Computed values

At the rev-vdW-DF2//r2SCAN+rVV10 level, the etch step (*Si)2(*SiF)SnF + HF(g) → (*Si)2SnF2 + *SiHF (HF breaking the Sn-Si dimer bond; Sn in place of the reacting Si atom) on fluorine-passivated Si(100)-2×1 surface with one fluorine atom on each dimer atom (lateral cell size: 1.18 nm²) (remark: r2SCAN+rVV10 missed its lab check on barriers) shows a reaction barrier measured from the adsorbed initial state of 1.05 eV, a ΔETS vs. isolated reactants of 0.76 eV and a back-reaction barrier of 1.28 eV.